First-principles data

Task: estimate the RPBE ΔSCF on r2SCAN+rVV10 geometries result for an N atom (bonded to 3 C, and to Cu of the surface) of intact adsorbed NMe3 on bare Cu(111) surface (coverage 1.14 per nm²) (remark: not checked against measurements).
Answer: core-level N 1s binding-energy shift (relative to N bonded to 3 C in gaseous NMe3, after adding the adsorbate-free surface's work function) -0.12 eV

Task: estimate the PBEsol ΔSCF on r2SCAN+rVV10 geometries result for a surface O atom (bonded to Si, and to Si of the adsorbate; level with the adsorbate-free surface's top heavy atom) beside the adsorbed product of the step O-Si(SiCl3)Cl2* + NH3 → O-Si(SiCl3)Cl(NH2)* + HCl (earlier: Si2Cl6 binds at O-H and loses Cl as HCl; SiCl3 = trichlorosilyl) on (101)-oriented α-cristobalite SiO2 with a single-silanol surface concentration of 4.9 × 10¹⁴ cm⁻² (coverage 0.61 per nm²) (remark: its lab check passed, but had no case like this; the product may have lower forms).
Answer: O 1s core-electron binding energy (CEBE) from the adsorbate-free substrate's vacuum level on a scale anchored to one measured line 538.07 eV and oxygen 1s core-electron binding energy shift (ΔCEBE) from the same level in the substrate 0.13 eV

Q: What does PBEsol ΔSCF on r2SCAN+rVV10 geometries give for a surface Ru atom (bonded to 6 Al and 4 Ru, and to C and O of the adsorbate; 0.1 Å above the adsorbate-free surface's top heavy atom; one of 3 alike) beside intact adsorbed Mo(CO)6 on bare RuAl(110) (coverage 1.00 per nm²) (remark: its lab check passed, but had no case like this; its calibration, in a metal, may not carry over; at best metastable, as a reacted form is lower)?
A: The Ru 3d5/2 core-level binding energy relative to E_F (calibrated against one experimental peak) is 278.95 eV.

Q: What does ωB97M-V/SMD//B3LYP-D4 give for the third intermediate in the aqueous cleavage of the Si-H bond of Si(SiH3)(NH2)(OH)-H (a cluster model of silicon with nitrogen) by F⁻ (3 further explicit waters, etchant at 1 mol/L, associative path; at this point: adduct)?
A: The Si–H(leaving group) Wiberg bond index is 0.76, the q_IAO(central Si) is 1.31 e, the IAO charge q(H) of the leaving atom is -0.31 e and the Wiberg bond index (WBI) for the new Si-F bond is 0.44.

Task: estimate the HISS result for the vacancy–Sb complex (V_{Ge}–Sb_{Ge}) in germanium (net spin 2 μB at charge -1 and 1 μB at charge -2) (remark: the spin is unsure).
Answer: ΔQ (-1/-2) 2.71 amu^½ Å and largest atomic displacement between the -1 and -2 charge states 0.13 Å

Task: estimate the r2SCAN+rVV10 result for a shorted capacitor of polar (Pca21) ZrO2 (111) between Al(111) electrodes (6 cation planes thick, fcc Al strained to fit the film, abrupt single-domain model, polarization counted from cubic fluorite, at the interface that the polarization points toward) (remark: not checked against measurements).
Answer: N_contacts/A for O(film)–Al(electrode) 6.6 per nm², min. contact length (film O to electrode Al) 1.84 Å, average O–Al contact length (O in the film, Al in the electrode) 1.92 Å, N_contacts/A for Zr(film)–Al(electrode) 24.1 per nm², min. contact length (film Zr to electrode Al) 2.98 Å and average Zr–Al contact length (Zr in the film, Al in the electrode) 3.25 Å

Task: estimate the B2GP-PLYP-D3(BJ)//ωB97X-D3(BJ) result for the gas-phase dissociative electron attachment e⁻ + YCp3 → YCp2 + Cp⁻ (remark: not checked against measurements).
Answer: thermochemical threshold at 0 K 2.41 eV

Q: What does r2SCAN on HSE06 geometries give for the vacancy–C complex (V_{Si}–C_{Si}) in silicon (charge -1, spin 1/2, about Cs symmetry, nucleus: Si with 4 Si at 2.35 to 2.36 Å, 3.81 Å from the atom with the most spin, mean of 2 alike) (remark: the isotropic part lacks core polarization)?
A: The isotropic ²⁹Si hyperfine parameter A_iso is -34.8 MHz and the A_dip(²⁹Si) (A∥ = A_iso + 2A_dip) is -4.81 MHz.

Task: estimate the RPBE//rev-vdW-DF2 result for the bond-breaking step that turns adsorbed CH3NC into adsorbed CH2NC plus hydrogen adatom on Al/Ir-terminated IrAl(110) (remark: not checked against measurements).
Answer: surface reaction energy ΔE, each adsorbate in its own cell 0.72 eV

Q: What does HSE06 on r2SCAN geometries give for a Ga atom (neighbours O at 1.84, 1.84 and 1.86 Å; nearest metal In at 2.87 Å; 1.82 Å from the defect) with the most spin in its sphere at an O vacancy (charge +1; the missing O was bonded to 3 In and 1 Ga; nearest metals Ga at 1.8 Å, In at 2.3 Å, In at 2.6 Å, In at 2.7 Å and In at 3.7 Å) in a-InGaZnO (In:Ga:Zn = 3:2:1) (remark: a learned potential made the glass; this form is never the stable one in HSE06)?
A: The s-orbital spin population in the atom's PAW sphere is 0.097 electrons, the p-projected spin density integrated over the atomic PAW sphere is 0.098 electrons and the d-orbital spin population in the atom's PAW sphere is 0.006 electrons.

Task: estimate the rev-vdW-DF2 result for HCl adsorbed on the Ir(111) surface.
Answer: change in zero-point vibrational energy (ZPVE) upon adsorption 0.03 eV, q_ads (Bader) 0.09 e, ΔΦ_ads at an area of 1.03 nm² per adsorbate -0.50 eV and highest harmonic vibrational frequency of the adsorbate 2667 cm-1

Task: estimate the GGA-PBEsol result for Mn_3 on TiN(111) with the next N plane completely substituted by NH groups (lowest form found, unreacted with the surface) (remark: the same calculation in r2SCAN+rVV10 missed its lab check; rests on an intact structure that is metastable against reacting with the surface; its magnetic state differs between methods; an idealized termination).
Answer: per-atom dissociation energy of the supported cluster into isolated adatoms 0.45 eV and mean adsorption energy per atom relative to free atoms (positive = exothermic) 3.36 eV

Task: estimate the r2SCAN with semicore states result for an O atom (bonded to 3 Ga at 1.86 to 1.92 Å) (the 3rd highest in coupling of 3 such) in amorphous GaZnO_x (Ga/Zn = 2/1) (defect-free, quenched sample 1) (remark: such values missed their lab check; a learned potential made the glass).
Answer: nuclear quadrupole coupling constant C_Q of ¹⁷O 5.18 MHz

Task: estimate the RPBE + Boltzmann transport with electron-phonon scattering result for fcc Ca (Fm-3m).
Answer: intrinsic (phonon-limited) resistivity ρ at 295 K 6.58 uOhm cm and EMFP at 295 K (ρλ product / phonon-limited resistivity) 19.0 nm

Q: What does rev-vdW-DF2 give for bond scission in SiH3SiH2* giving SiH3* and SiH2* on C49-TiSi2(021) terminated by Si atoms (lattice constants a < c < b) (remark: this method missed its lab check)?
A: The activation energy (E_a) relative to the adsorbed reactant state is 0.45 eV.

Task: estimate the r2SCAN+rVV10 result for the band of the symmetric O-H stretch of hydrogen-bonded OH2 bonded to Zn (4 modes per cell) on hydroxylated (10-10)-oriented wurtzite ZnO surface with 3.0 × 10¹⁴ terminal OH, 3.0 × 10¹⁴ bridging OH and 3.0 × 10¹⁴ H2O per cm² (1.3 nm² cell) (remark: such values missed their lab check in r2SCAN+rVV10).
Answer: min. harmonic freq. in the band 3031 cm-1 and harmonic wave number of the uppermost mode in the band 3046 cm-1

Task: estimate the RPBE//rev-vdW-DF2 result for H2O adsorbed on the Ru(0001) surface (remark: the same calculation in rev-vdW-DF2 missed its lab check).
Answer: adsorption energy, with more negative values meaning stronger binding -0.17 eV

Q: What does HSE06 ΔSCF on r2SCAN+rVV10 geometries give for a C atom (in C5H7O2; bonded to H and 2 C) of reacted acetylacetone (enol) (split into C5H7O2 (on Ga) and H (on O)) on bare (010) face of beta-Ga2O3 (coverage 0.73 per nm²) (remark: not checked against measurements; the surface is metastable, as it has a lower form; other products may be lower)?
A: The C 1s BE shift (ref. C bound to H and 2 C in Hacac vapor) is 0.51 eV.

Q: What does HSE06 ΔSCF on r2SCAN geometries give for a Ga atom (with a share of the trapped electrons; neighbours O at 1.90, 1.92 and 1.94 Å; nearest metal Ga at 2.42 Å; 1.83 Å from the defect) at an O vacancy (charge 0; the missing O was bonded to 4 Ga; nearest metals Ga at 1.8 Å, Ga at 2.1 Å, Ga at 2.3 Å, Ga at 2.3 Å and Ga at 3.2 Å) in amorphous InGaO_x (In/Ga = 1/2) (remark: not checked against measurements; a learned potential made the glass)?
A: The core-electron binding energy shift ΔCEBE of Ga 2p from the Ga mean in the defect-free film is -0.11 eV.

Task: estimate the r²SCAN result for a substitutional Hf impurity at the Sc site (Hf_{Sc}) in cubic scandium trialuminide (Pm-3m, cubic) (remark: not checked against measurements).
Answer: dissolution energy of Hf with elemental bulk Hf and Sc as reference states 0.20 eV

Task: estimate the r²SCAN result for an O atom (neighbours Ga at 1.84 Å (which has 4 O), Zn at 2.04 Å (5 O), In at 2.15 Å (6 O), In at 2.39 Å (5 O); 2.96 Å from the defect) at an O vacancy (charge +1; the missing O was bonded to 3 In; nearest metals In at 2.0 Å, In at 2.0 Å, In at 2.2 Å, Ga at 3.5 Å and Zn at 3.7 Å) in a-InGaZnO (In:Ga:Zn = 3:1:2) (remark: a learned potential made the glass; this form is never the stable one in HSE06).
Answer: s-orbital spin population in the atom's PAW sphere 0.005 electrons and p-projected spin density integrated over the atomic PAW sphere 0.040 electrons

Task: estimate the r2SCAN-D4//ωB97X-D3(BJ) result for the gas-phase dissociative electron attachment e⁻ + MoOCl(OtBu) → MoOCl + OtBu⁻ (remark: not checked against measurements).
Answer: thermochemical threshold at 0 K 2.47 eV

Task: estimate the GGA-PBEsol result for H diffusing interstitially in diamond (carbon) (path: the lowest for long-range travel, charge -1) (remark: the same calculation in r2SCAN missed its lab check).
Answer: ΔV_m (> 0 if the migration barrier rises under compression) -0.6 Å3, strain derivative of the migration barrier for biaxial strain in the (001) plane (tensile positive), minimum over orientations -21 meV/%, rate of change of the diffusion barrier with equibiaxial tensile strain in the (001) plane, highest value over orientations 127 meV/%, smallest signed change in migration barrier per unit tensile strain over all orientations, uniaxial stress along [110] -134 meV/% and upper limit over orientations of the slope of hopping barrier versus tensile strain, uniaxial loading along [110] 114 meV/%

Q: What does PBEsol + defect scattering theory give for a N interstitial defect (N_{i}) in orthorhombic ReAl6 (Cmcm, orthorhombic) (remark: not checked against measurements; only the initial slope, as a whole at.% may add far less)?
A: The average residual resistivity per at.% over crystal directions, dilute limit is 44.9 μΩ cm per at.%.